Calculated properties

With r2SCAN+rVV10, we obtain for AgPdTe4 in P2/m, monoclinic a rigidity modulus of 23.2 GPa, an E of 61.5 GPa, a Poisson's ratio σ of 0.32, a ρ of 7.84 g cm⁻³, a K of 55.8 GPa and a universal anisotropy factor A_U of 1.8.
With DFT-r2SCAN, we obtain for Fe2Si3 in P-3m1, trigonal a rigidity modulus of 118 GPa, an E of 302 GPa, a Poisson's ratio σ of 0.28, a ρ of 5.59 g cm⁻³, a K of 226 GPa and a universal anisotropy factor A_U of 0.26.
Calculations on PdZn15 in P-6m2, hexagonal with DFT-r2SCAN yield a rigidity modulus of 48.5 GPa, an E of 126 GPa, a Poisson's ratio σ of 0.30, a ρ of 8.08 g cm⁻³, a K of 105 GPa and a universal anisotropy factor A_U of 0.27.
With r2SCAN+rVV10, we obtain for Sr6S5 in C2/m, monoclinic a rigidity modulus of 30.4 GPa, an E of 74.4 GPa, a Poisson's ratio σ of 0.22, a ρ of 3.49 g cm⁻³, a K of 45.0 GPa and a universal anisotropy factor A_U of 0.26.
Calculations on C9H9FN2O in P-1, triclinic with r2SCAN+rVV10 yield a rigidity modulus of 7.5 GPa, an E of 19.5 GPa, a Poisson's ratio σ of 0.29, a ρ of 1.51 g cm⁻³, a K of 13.1 GPa and a universal anisotropy factor A_U of 7.8.
Calculations on Mn2TiSe4 in Cm, monoclinic with DFT-r2SCAN yield a rigidity modulus of 28.0 GPa, an E of 71.3 GPa, a Poisson's ratio σ of 0.27, a ρ of 5.33 g cm⁻³, a K of 51.6 GPa and a universal anisotropy factor A_U of 0.16.
Calculations on La4GeSb2 in I-42d with r2SCAN+rVV10 yield a rigidity modulus of 28.8 GPa, an E of 72.5 GPa, a Poisson's ratio σ of 0.26, a ρ of 6.58 g cm⁻³, a K of 49.7 GPa and a universal anisotropy factor A_U of 0.24.
Calculations on Ca5Al2Si3O14 in C2/c, monoclinic with DFT-r2SCAN yield a rigidity modulus of 102 GPa, an E of 256 GPa, a Poisson's ratio σ of 0.25, a ρ of 3.74 g cm⁻³, a K of 172 GPa and a universal anisotropy factor A_U of 0.48.
With DFT-r2SCAN, we obtain for Hf2PtSi2 in P4/mbm a rigidity modulus of 97.7 GPa, an E of 249 GPa, a Poisson's ratio σ of 0.28, a ρ of 12.4 g cm⁻³, a K of 185 GPa and a universal anisotropy factor A_U of 0.33.
Calculations on K2SnCl4·H2O in Pnma, orthorhombic with DFT-r2SCAN yield a rigidity modulus of 7.9 GPa, an E of 19.9 GPa, a Poisson's ratio σ of 0.26, a ρ of 2.60 g cm⁻³, a K of 12.4 GPa and a universal anisotropy factor A_U of 0.81.
Calculations on Sr2ZnGaN in P21/m, monoclinic with DFT-r2SCAN yield a rigidity modulus of 19.5 GPa, an E of 50.9 GPa, a Poisson's ratio σ of 0.30, a ρ of 4.51 g cm⁻³, a K of 42.2 GPa and a universal anisotropy factor A_U of 1.6.
Calculations on TbMnGe in Pnma, orthorhombic with DFT-r2SCAN yield a rigidity modulus of 59.8 GPa, an E of 144 GPa, a Poisson's ratio σ of 0.21, a ρ of 7.90 g cm⁻³, a K of 81.5 GPa and a universal anisotropy factor A_U of 0.29.